{"compound": "tetragonal YCuSe₂", "space_group": "#113", "method": "HSE06 hybrid DFT", "calculated band gap [eV]": 2.01}
{"compound": "Ta2Ru3Ga", "space_group": "Cmmm", "method": "r2SCAN meta-GGA", "states at the Fermi level per eV per atom of its element (Ta 5d)": 0.61, "states at the Fermi level per eV per atom of its element (Ru 4d)": 0.64, "states at the Fermi level per eV per atom of its element (Ga 4s)": 0.064, "states at the Fermi level per eV per atom of its element (Ga 4p)": 0.076}
{"compound": "tetragonal FeCu₄ZnAl₂", "space_group": "#123", "method": "r2SCAN meta-GGA", "net moment [μB per atom]": 0.35}
{"compound": "tetragonal Sc₅CoRu₄", "space_group": "#123", "method": "r2SCAN meta-GGA", "wavelength (dip in reflectance) [nm]": 640, "reflectance (dip in reflectance) [%]": 37}
{"compound": "RhPdGaAl", "space_group": "P4mm", "method": "r2SCAN meta-GGA", "field gradient Vzz (Ga) [×10²¹ V/m²]": -2.70, "field gradient's asymmetry (Ga)": 0.00, "quadrupole coupling size (Ga) [MHz]": 11.2, "highest NQR line (Ga) [MHz]": 5.59, "field gradient Vzz (Al) [×10²¹ V/m²]": -0.04, "field gradient's asymmetry (Al)": 0.00}
{"compound": "LaMg5Ge2", "space_group": "Immm", "method": "r2SCAN meta-GGA", "mean Bader basin volume (La) [Å³]": 27.1, "mean Bader basin volume (Mg) [Å³]": 9.8, "mean Bader basin volume (Ge) [Å³]": 45.6}
{"compound": "C7H2Cl3N", "space_group": "P21/c", "method": "r²SCAN+rVV10", "energy above hull [meV/atom]": 345, "cohesive energy [eV/atom]": 5.08, "density [g/cm³]": 1.77}
{"compound": "trigonal Zr₆CN", "space_group": "#163", "method": "r2SCAN meta-GGA", "states at the Fermi level per eV per atom of its element (Zr 4d)": 0.90, "states at the Fermi level per eV per atom of its element (C 2p)": 0.18, "states at the Fermi level per eV per atom of its element (N 2p)": 0.10}
{"compound": "La3Au2Zn4", "space_group": "C2/m", "method": "r2SCAN meta-GGA", "permittivity at 633 nm (ε1)": -10, "permittivity at 633 nm (ε2)": 13}
{"compound": "orthorhombic BaV(BF₄)F₆", "space_group": "#62", "method": "r2SCAN meta-GGA", "density [g/cm³]": 3.20}
{"compound": "Sc3Ni4Ga2", "space_group": "C2/m", "method": "r2SCAN meta-GGA", "mean Bader basin volume (Sc) [Å³]": 11.4, "mean Bader basin volume (Ni) [Å³]": 17.4, "mean Bader basin volume (Ga) [Å³]": 17.4}
{"compound": "tetragonal Zr₂Ni₂Ge", "space_group": "#127", "method": "r2SCAN meta-GGA", "states at the Fermi level [per eV per atom]": 0.45}
{"compound": "Bi2(SO4)(TeO3)2", "space_group": "C2/c", "method": "r2SCAN meta-GGA", "electron mass (at 15° from c) [m_e]": 1.0, "electron mass (at 15° from the normal to the bc plane) [m_e]": 2.8, "electron mass (along b) [m_e]": 7.1}
{"compound": "orthorhombic HfFeAl", "space_group": "#74", "method": "r2SCAN meta-GGA", "interband ε2 (3 eV)": 13, "interband ε2 (5 eV)": 7.3}
{"compound": "orthorhombic La₃InTe₂", "space_group": "#71", "method": "r²SCAN+rVV10", "electrons per atom (filled shells, La 5d)": 2.1, "band centre from the Fermi level (filled shells, La 5d) [eV]": -2.30, "electrons per atom (filled shells, La 4f)": 0.1, "band centre from the Fermi level (filled shells, La 4f) [eV]": -1.94, "electrons per atom (filled shells, In 5s)": 1.3, "band centre from the Fermi level (filled shells, In 5s) [eV]": -5.03}
{"compound": "rhombohedral Zn₃Al₂Se₆", "space_group": "#146", "method": "HSE06 hybrid DFT", "calculated least direct gap [eV]": 2.85, "calculated band gap with spin-orbit coupling [eV]": 2.78}
{"compound": "tetragonal YPd₃", "space_group": "#139", "method": "r2SCAN meta-GGA", "reflectance (450 nm) [%]": 51, "reflectance (550 nm) [%]": 50, "reflectance (633 nm) [%]": 49, "reflectance (650 nm) [%]": 48}
{"compound": "orthorhombic Mg₄ZnGa₂", "space_group": "#63", "method": "r2SCAN meta-GGA", "reflectance (450 nm) [%]": 79, "reflectance (550 nm) [%]": 80, "reflectance (633 nm) [%]": 78, "reflectance (650 nm) [%]": 77}
{"compound": "cubic KAu₃TiSe₄", "space_group": "#215", "method": "r²SCAN+rVV10", "nearest neighbours (Ti–Se) [Å]": 2.42, "nearest neighbours (Au–Se) [Å]": 2.63, "nearest neighbours (K–Se) [Å]": 3.00}
{"compound": "tetragonal YZr₂Ti₂", "space_group": "#127", "method": "r2SCAN meta-GGA", "colour CIELAB (L*)": 81, "colour CIELAB (a*)": -1, "colour CIELAB (b*)": 1, "colour CIELAB (C*)": 1}
{"compound": "hexagonal BaAu₄In₆", "space_group": "#187", "method": "r2SCAN meta-GGA", "shear modulus [GPa]": 22.7, "Young's modulus [GPa]": 61.4, "Poisson ratio": 0.35, "density [g/cm³]": 10.4, "hydrostatic bulk modulus [GPa]": 69.2, "universal anisotropy index": 0.29}
{"compound": "SrScInCl6", "space_group": "P-31c", "method": "r²SCAN+rVV10", "electron density of states mass [m_e]": 4.9, "effective density of conduction states at 300 K [per cm³]": 2.7e+20, "distance to the next conduction band [eV]": 0.03, "hole mass [m_e]": 0.95, "hole density of states mass [m_e]": 0.90, "effective density of valence states at 300 K [per cm³]": 2.1e+19}
{"compound": "orthorhombic Ti₃V₂B₆", "space_group": "#65", "method": "r2SCAN meta-GGA", "mean Bader charge (Ti) [e]": 1.46, "mean Bader charge (V) [e]": 0.96, "mean Bader charge (B) [e]": -1.05}
{"compound": "Hf2Ti2Nb3", "space_group": "R-3m", "method": "r2SCAN meta-GGA", "electrons per atom (filled shells, Hf 5d)": 3.0, "band centre from the Fermi level (filled shells, Hf 5d) [eV]": -1.66, "electrons per atom (filled shells, Ti 3d)": 2.8, "band centre from the Fermi level (filled shells, Ti 3d) [eV]": -1.16, "electrons per atom (filled shells, Nb 4d)": 4.4, "band centre from the Fermi level (filled shells, Nb 4d) [eV]": -1.54}
{"compound": "triclinic PdTcO₅", "space_group": "#1", "method": "r²SCAN+rVV10", "hole mass within layers [m_e]": 2.2, "hole density of states mass [m_e]": 7.7, "effective density of valence states at 300 K [per cm³]": 5.3e+20, "distance to the next valence band of its spin [eV]": 0.09, "distance to the valence top of the other spin [eV]": 0.00}
{"compound": "triclinic MgCr₂F₁₂", "space_group": "#2", "method": "r²SCAN+U+rVV10", "mean Bader charge (Mg) [e]": 1.81, "mean Bader charge (Cr) [e]": 2.50, "mean Bader charge (F) [e]": -0.57}
{"compound": "K3Ra2AmO6", "space_group": "C2/m", "method": "r2SCAN meta-GGA", "electrons per atom (filled shells, O 2p)": 5.1, "band centre from the valence band top (filled shells, O 2p) [eV]": -1.94}
{"compound": "monoclinic C₂₀H₁₆F₂Ge", "space_group": "#9", "method": "r²SCAN+rVV10", "electrons per atom (filled shells, H 1s)": 0.7, "band centre from the valence band top (filled shells, H 1s) [eV]": -5.08, "electrons per atom (filled shells, F 2p)": 5.3, "band centre from the valence band top (filled shells, F 2p) [eV]": -5.46}
{"compound": "monoclinic CsTbP₄O₁₂", "space_group": "#4", "method": "r2SCAN meta-GGA", "elastic constant (C11) [GPa]": 106, "elastic constant (C12) [GPa]": 43.9, "elastic constant (C13) [GPa]": 33.9, "elastic constant (C22) [GPa]": 101, "elastic constant (C23) [GPa]": 39.4, "elastic constant (C33) [GPa]": 84.4}
{"compound": "monoclinic C₇H₇MnN₇O", "space_group": "#9", "method": "r²SCAN+rVV10", "mean spins with what they induce (Mn) [μB]": 5}
{"compound": "FePd6", "space_group": "C2/m", "method": "r2SCAN meta-GGA", "remark": "metallic, and in good metals electrons carry most of the heat", "bulk over shear modulus": 3.03, "longitudinal sound speed [km/s]": 4.87, "transverse sound speed [km/s]": 2.33, "mean sound speed [km/s]": 2.62, "Debye temperature [K]": 319, "minimum lattice thermal conductivity [W/(m K)]": 0.89}
{"compound": "Rh3Ir2Pt", "space_group": "P4/mmm", "method": "r2SCAN meta-GGA", "permittivity at 633 nm (ε1)": -32, "permittivity at 633 nm (ε2)": 35}